* Mg4Au2Ge (R-3m): DFT-r2SCAN volume-normalised absorption cross-section of a small spherical particle in water over 400–700 nm 11 μm²/μm³, volume-normalised absorption cross-section of a small spherical particle in water over 700–1350 nm 3.5 μm²/μm³
* Eu11Cd6Sb12 (C2/m), antimony-121 Mössbauer spectra: r²SCAN+rVV10 mean IS (vs. InSb) 0.90 mm/s
* Cu3Ag (P2_1/m): DFT-r2SCAN elastic stiffness constant C11 151 GPa, elastic stiffness constant C12 121 GPa, elastic stiffness constant C13 140 GPa, elastic stiffness constant C22 200 GPa, elastic stiffness constant C23 117 GPa, elastic stiffness constant C33 147 GPa
* ordered Cd0.5Zn0.5S (P3m1): DFT-r2SCAN Cd 4d electron count per atom (filled states) 10, cadmium 4d band centre (filled states only, valence band top at zero) -7.69 eV, Zn 3d electron count per atom (filled states) 10, zinc 3d band centre (filled states only, valence band top at zero) -6.16 eV, S 3p electron count per atom (filled states) 5.2, sulfur 3p band centre (filled states only, valence band top at zero) -2.34 eV
* Y2PdSi3 (Fmmm): DFT-r2SCAN ρλ along the worst axis 24.0 ×10⁻¹⁶ Ω m²
* Ag3GaS3 (P2_1/c): DFT-r2SCAN sulfur 3p band centre (filled states only, valence band top at zero) -3.20 eV
* MoTeSe (P-3m1): r²SCAN+rVV10 Se 4p electron count per atom (filled states) 4.2, selenium 4p band centre (filled states only, valence band top at zero) -3.59 eV
* Tl2AgF6 (P4_2/mnm): DFT-r2SCAN mean atomic volume 17 Å³ per atom
* Mg2Ta2VO8 (C2/c): r²SCAN+U compression modulus 155 GPa
* La3Mg4Al2 (C2/m): DFT-r2SCAN imaginary dielectric function ε_2 (interband only) at 3 eV 8.8, imaginary dielectric function ε_2 (interband only) at 5 eV 5.4
* BaCaMgSbP (Cmc2_1): r²SCAN+rVV10 shifted to the HSE06 gap calculated absorption onset relative to the band gap 0.20 eV, photon energy hν at the 10 per micron onset of direct absorption 2.47 eV, α_direct at λ = 589 nm 4.2 per μm, ideal PCE at 0.5 μm absorber thickness (direct transitions only) 25.5 %
* ScHfTi2Sb2 (I4mm): DFT-r2SCAN (remark: metallic, and in good metals electrons carry most of the heat) bulk modulus divided by modulus of rigidity 2.06, longitudinal sound velocity 4.86 km/s, transverse speed of sound 2.64 km/s, average sound velocity 2.95 km/s, Debye temperature T_D 320 K, minimum lattice contribution to the thermal conductivity 0.75 W/m·K
* BaIn (Cmcm): DFT-r2SCAN DOS at the Fermi level 0.27 per eV per atom
* FrNaF2 (P4/nmm): DFT-r2SCAN ΔE_f -2.8 eV atom⁻¹
* CuAu6Zn8 (R-3): DFT-r2SCAN mean Bader charge on copper atoms 0.30 e, mean Bader charge on gold atoms -0.78 e, mean Bader charge on zinc atoms 0.55 e
* C14H9Cl3N2OS (P-1): r²SCAN+rVV10 C–Cl nearest-neighbor distance 1.73 angstrom
* NaPb2IrO6 (R3): DFT-r2SCAN ρλ along the worst axis 343 ×10⁻¹⁶ Ω m²
* PbRuF5 (C2/c): DFT-HSE06 calculated minimum vertical gap between the valence and conduction bands 2.68 eV
* NbMnNi (Imma): DFT-r2SCAN average Bader volume of Nb 15.3 Å3, average Bader volume of Mn 12.3 Å3, average Bader volume of Ni 13.4 Å3
* RhPt12Ga3 (P4/mmm): DFT-r2SCAN magnetic polarization J 0.11 T, DOS spin polarization at E_F -14 %
* SrCu2F6 (C2/m): r²SCAN+U mean Bader charge on strontium atoms 1.76 e, mean Bader charge on copper atoms 1.44 e, mean Bader charge on fluorine atoms -0.77 e
* NbRuPtGa (I-4m2): DFT-r2SCAN volume-normalised absorption cross-section of a small spherical particle in water over 400–700 nm 8.3 μm²/μm³, volume-normalised absorption cross-section of a small spherical particle in water over 700–1350 nm 3.1 μm²/μm³
* Ba2PdPuO6 (R-3): r²SCAN+U ΔE_hull 9 meV/atom, density 8.10 g/cm^3
* Cs4CoO4 (I-42m): r²SCAN+U+rVV10 ΔE_f -1.3 eV atom⁻¹